Computed values

According to r2SCAN, Au<sub>3</sub>Ag<sub>12</sub>Cu (P4/mmm) has a real part of the dielectric constant at a wavelength of 633 nm of -16 and an Im(ε) at 633 nm of 1.5.
According to r2SCAN, Bi<sub>2</sub>InPd<sub>5</sub> (I4/mmm) has a real part of the dielectric constant at a wavelength of 633 nm of -6.9 and an Im(ε) at 633 nm of 23.